Computed values

[r²SCAN] Hf2NbCN2 in I4mm, (110) surface, 6.7 Å film: mean distance to the nearest neighbour = 2.179 Å, distance between the film's outermost nuclei = 4.733 Å, shortest distance between two atoms = 2.030 Å
[r²SCAN+D3(BJ)] trigonal HfTe6Ti2 in P-31m, two-dimensional crystal, 2-layer stack: mean distance to the nearest neighbour = 2.789 Å, height between the outermost atoms = 10.12 Å, mean spacing of the layers = 6.680 Å
[HSE06] orthorhombic Hg2MgS3 in Imm2, (010)-oriented surface, film thickness 12.3 Å: mean distance to the nearest neighbour = 2.467 Å, distance between the film's outermost nuclei = 10.43 Å, shortest distance between two atoms = 2.438 Å
[r²SCAN] orthorhombic AuMg3Pd in Cmcm, (110)-oriented surface, film thickness 9.0 Å: mean distance to the nearest neighbour = 2.684 Å, distance between the film's outermost nuclei = 8.419 Å, shortest distance between two atoms = 2.569 Å
[HSE06] orthorhombic Cd3Hg2SeTe4 in Imm2, (100)-oriented surface, film thickness 4.6 Å: mean distance to the nearest neighbour = 2.712 Å, distance between the film's outermost nuclei = 3.027 Å, shortest distance between two atoms = 2.582 Å
[GGA-PBEsol] L10 FeNi, (110)-oriented surface, film thickness 5.2 Å: mean distance to the nearest neighbour = 2.446 Å, distance between the film's outermost nuclei = 3.482 Å, shortest distance between two atoms = 2.431 Å
[GGA-PBEsol] VCo3 in Pm-3m, (311) surface, 4.2 Å film (remark: doubtful: the cells may differ in a second way, such as a distortion that only some of them made, so their differences needn't come from the stated change): mean distance to the nearest neighbour = 2.270 Å, distance between the film's outermost nuclei = 3.141 Å, shortest distance between two atoms = 2.180 Å
[HSE06] monoclinic B2Ba2CoO6 in C2/m, (100)-oriented surface, film thickness 4.2 Å (remark: not the ground state): mean distance to the nearest neighbour = 1.682 Å, distance between the film's outermost nuclei = 3.768 Å, shortest distance between two atoms = 1.359 Å